Calculated properties

formula; symmetry; method; remark; energy relative to the composition-weighted average of HfWN2 and HfMoN2 in their P-6m2 forms [meV atom⁻¹]
Hf3Mo2WN6; R32; DFT-r2SCAN; doubtful: the cell and its end members may not have kept one structure; -7.996
Hf3MoW2N6; R32; PET-MAD-S 1.6 (machine-learned potential); doubtful: the cell and its end members may not have kept one structure; -7.725